DFT results

SnHfSi2O8 (Cm) was studied in hybrid DFT (HSE06) (remark: doubtful: it includes the strain energy of another functional's geometry), where its energy relative to the Pm order with 22% unlike pairs equals -9.029 meV/atom.